DFT results

amorphous SiO₂ surface with Si-CH₃ species at an areal density of 4.1 nm⁻², F atom (bonded to C of the surface) of reacted ClF3 (split into ClF (with no bond to the surface), CH3F (with CH3 from the slab, with no bond to the surface) and F (on Si)), coverage 0.69 × 10¹⁴ cm⁻²; PBEsol ΔSCF on r2SCAN+rVV10 geometries (remark: not checked against measurements; one small patch, and a learned potential made the glass; other products may be lower); F 1s binding energy minus the mean 1s binding energy of the inequivalent F atoms bonded to Cl in gaseous ClF₃ -1.96 eV
hydroxylated (0001) surface of α-Al₂O₃ with a bridging OH density of 15.3 nm⁻², F atom (in F3Mo; bonded to Mo; accepting an H bond from O; one of 3 alike) of the adsorbed product of the step O-H* + (O)2MoF4* → (O)3MoF3* + HF (earlier: MoF6 binds at O-H and loses F as HF, then the grafted group loses F as HF to another O-H), coverage 0.73 × 10¹⁴ cm⁻²; HSE06 ΔSCF on r2SCAN+rVV10 geometries (remark: not checked against measurements; the product may have lower forms); F 1s core-level shift (CLS) from the line of F bound to Mo in gas-phase MoF₆ -5.01 eV